At the optB88-vdW level, AuGaSe₂ (No. 122) shows a frequency of the highest optical mode at Γ in the computed cell of 217.2 1/cm.
According to DFT (PBEsol), Fr2BaSrF6 (Fm-3m) has a frequency of the highest optical mode at Γ in the computed cell of 427.7 1/cm.
At the HSE06 hybrid DFT level, MgHg2ZnTe3S (Cm) shows a frequency of the highest optical mode at Γ in the computed cell of 315.7 1/cm and a ΔH_mix relative to MgHg₂ZnS₄ (I-42m) and MgHg₂ZnTe₄ (I-42m) of 18.92 meV/atom.
According to r2SCAN meta-GGA, KHI2 (I4/mcm) has a frequency of the highest optical mode at Γ in the computed cell of 753.3 1/cm.
According to DFT (PBEsol), Be₃SO₂ (No. 36) has a frequency of the highest optical mode at Γ in the computed cell of 753.5 1/cm, a ΔH_mix relative to BeO (P63mc) and BeS (P63mc) of 182.4 meV/atom, a G_Hill of 101.5 GPa, an isotropic Young's modulus in the Voigt–Reuss–Hill (VRH) scheme of 251.9 GPa, a polycrystalline Poisson's ratio ν (Hill average) of 0.241 and a speed of sound (longitudinal, polycrystalline) of 10.27 km/s.
According to DFT (PBEsol), Hg2TeSe (P-4m2) has a frequency of the highest optical mode at Γ in the computed cell of 158.9 1/cm and a ΔH_mix relative to HgTe (F-43m) and HgSe (F-43m) of 11.17 meV/atom.
According to DFT (PBEsol), AuGaTeSe (No. 24) has a frequency of the highest optical mode at Γ in the computed cell of 212.8 1/cm.
At the HSE06+D3(BJ) level, Al₄Se₃SH₄ (No. 1) shows a frequency of the highest optical mode at Γ in the computed cell of 4313 1/cm.
According to HSE06 hybrid DFT, Li2PbGeSeS3 (Cm) has a frequency of the highest optical mode at Γ in the computed cell of 394.7 1/cm and a ΔH_mix relative to Li₂PbGeSe₄ (I-42m) and Li₂PbGeS₄ (I-42m) of 2.089 meV/atom.
According to DFT (PBEsol), β-SbO2 (C2/c) has a frequency of the highest optical mode at Γ in the computed cell of 756.7 1/cm.
At the r²SCAN+D3(BJ) level, Hg₃Sb₂Cl₂ (No. 2) shows a frequency of the highest optical mode at Γ in the computed cell of 267.8 1/cm.
At the r2SCAN meta-GGA level, Sr6SnGeO2 (Fm-3m) shows a frequency of the highest optical mode at Γ in the computed cell of 344.7 1/cm.